Calculated properties

Calculations on TiBiFe2O6 [No. 146] (at 6 gigapascals) with DFT-LDA (remark: not the ground state) yield a net magnetic moment of 0.84 μB per atom.
With rSCAN, we obtain for InScGaAlO6 [No. 146] (remark: doubtful) a hole mass (harmonic mean over directions) of 2.140 m_e.
With PET-MAD-S 1.6 (machine-learned potential), we obtain for sulvanite-type Cu3TaS4 [P-43m] a volume of 20.8 Å³ per atom.
Calculations on SrNi2As2 [I4/mmm] with SCAN yield a density of states within about 0.2 eV of the Fermi level of 0.581 states/eV per atom.
Calculations on PbTi2SnO6 [No. 99] (biaxially strained by +0.75% in the (110) plane) with GGA-PBEsol yield a hole mass (harmonic mean over directions) of 0.466 m_e, an energy relative to the unstrained cell of 0.418 meV/atom and a mean in-plane stress, positive in tension of 0.953 GPa.
Calculations on ScGe2SbSe5 [No. 156] with DFT-LDA yield a volume of 22.6 Å³ per atom.
With GGA-PBEsol, we obtain for Li2SbPO6 [No. 148] a mean electron effective mass of 0.63 electron masses.
With MACE-MPA-0 (machine-learned potential), we obtain for OsFeNi6 [No. 12] (biaxially strained by +1.5% in the (001) plane) an energy relative to the unstrained cell of 5.923 meV/atom and a mean in-plane stress, positive in tension of 5.312 GPa.